Calculated properties

AgZn5 intermetallic (space group F-43m) / HSE12s (remark: doubtful) / energy relative to the P-62m structure: 60.11 meV/atom
HgCu5 intermetallic (space group P4/mmm) / HSE (remark: doubtful: it includes the strain energy of another functional's geometry) / energy relative to the P-62m structure: 8.31 meV/atom